Simulation summary

tetragonal CdHg3Se4 (P-42m), neutral V_Hg defect (site 2 of 2), referenced to the elemental phases, 32 atoms per supercell, biaxial ε∥ = -0.5% in (001) by PET-MAD-S 1.6 (machine-learned potential) -> formation energy 1.89 eV
In2SeS, neutral In_Se defect in a sheet, 36-site supercell, all Δμ = 0 relative to the elemental phases by PBE (remark: doubtful) -> formation energy 2.55 eV
Bi2Sb2Te5Se (P1), neutral Bi vacancy (next to 2 Se and 4 Te), 30-atom cell, from the pure elements by SevenNet-0 (machine-learned potential) -> formation energy 1.29 eV
GeSb2Te4, neutral V_Te defect (next to 6 Sb) in a sheet, 28-site supercell, all Δμ = 0 relative to the elemental phases by r2SCAN (remark: doubtful: it includes the strain energy of another functional's geometry) -> formation energy 1.61 eV
BaFe2Al9 (P6/mmm), neutral Ba interstitial, 24-atom cell, from the pure elements by SCAN (remark: doubtful: it includes the strain energy of another functional's geometry) -> formation energy 5.36 eV
NaGa4 (I4/mmm), neutral Ga vacancy (4-fold site), 25-atom cell, Ga-rich by PBEsol -> formation energy 1.04 eV
trigonal GeSi2C2Sn (P3m1), neutral V_Ge defect, 24-site supercell, all Δμ = 0 relative to the elemental phases by optB88-vdW (remark: doubtful: it includes the strain energy of another functional's geometry) -> formation energy 0.53 eV
wurtzite SiGe (P63mc), neutral Si_Ge defect, 36-atom simulation cell, Si-rich chemical potentials by LDA (remark: doubtful: it includes the strain energy of another functional's geometry) -> formation energy 0.05 eV
LiSbSn2O6 (R3), neutral Li-on-Sn antisite (site 1 of 2), 30-atom cell, from the pure elements by PBE (remark: doubtful) -> formation energy -0.67 eV
PtS2, neutral S-on-Pt antisite in a sheet, under +2% of biaxial strain in its plane, 36-atom cell, S-rich by PBEsol -> formation energy 1.37 eV
Mg4ZrSnSi2N8 (P1), neutral Sn-on-Si antisite (site 2 of 2), 32-atom cell, from the pure elements by PBE -> formation energy 3.70 eV
ε-Ti2N (P42/mnm), neutral O_i defect, 24-atom simulation cell, N-rich chemical potentials by WC (remark: doubtful: it includes the strain energy of another functional's geometry) -> formation energy -4.47 eV
monoclinic MnFeV2O7 (C2), neutral Vac_O defect (site 4 of 4), 33-site supercell, all Δμ = 0 relative to the elemental phases by PBE -> formation energy 3.92 eV
trigonal TiZrS4 (P3m1), neutral V_Ti defect, 24-site supercell, all Δμ = 0 relative to the elemental phases by LDA (remark: doubtful: it includes the strain energy of another functional's geometry) -> formation energy 7.40 eV
orthorhombic GeSiO4 (Cmmm), neutral V_O defect (next to 2 Ge and 1 Si), 24-site supercell, all Δμ = 0 relative to the elemental phases by PBE+D3(BJ) (remark: doubtful: it includes the strain energy of another functional's geometry) -> formation energy 4.54 eV
monoclinic PbSi5C6 (Pm), neutral Si_C defect (site 3 of 6), 24-site supercell, all Δμ = 0 relative to the elemental phases by PBE+D3(BJ) (remark: doubtful: it includes the strain energy of another functional's geometry) -> formation energy 3.86 eV
tetragonal KMgScN2 (P-4m2), neutral V_Mg defect, 40-site supercell, all Δμ = 0 relative to the elemental phases by PET-OMat-S (machine-learned potential) -> formation energy 4.15 eV
Cd3Hg2Se2Te3 (Cm), neutral Se vacancy (next to 1 Cd and 3 Hg), 30-atom cell, from the pure elements by PBE+D4 -> formation energy 1.35 eV
tetragonal Cu2ZnPbS4 (I-4), neutral V_Zn defect, 32-site supercell, all Δμ = 0 relative to the elemental phases by LDA (remark: doubtful: it includes the strain energy of another functional's geometry) -> formation energy 2.59 eV
orthorhombic In2AlP2As (Imm2), neutral V_As defect, 30-site supercell, all Δμ = 0 relative to the elemental phases by r2SCAN -> formation energy 3.86 eV
tetragonal HfSnO4 (P-421m), neutral V_Sn defect, 48-site supercell, all Δμ = 0 relative to the elemental phases by r2SCAN (remark: doubtful: it includes the strain energy of another functional's geometry) -> formation energy 13.14 eV
orthorhombic Sr2HfZrO6 (Pmna), neutral Zr_Hf defect, 40-site supercell, all Δμ = 0 relative to the elemental phases by PBEsol (remark: doubtful) -> formation energy 0.46 eV
HgTe (F-43m), neutral H interstitial, 32-atom cell, Te-rich by PET-OMat-S (machine-learned potential) -> formation energy 0.70 eV
trigonal Ca2Mg4AsBi3 (P3m1), neutral V_Bi defect (site 3 of 3), 30-site supercell, all Δμ = 0 relative to the elemental phases by PET-OMat-S+D3(BJ) (machine-learned potential) -> formation energy 2.37 eV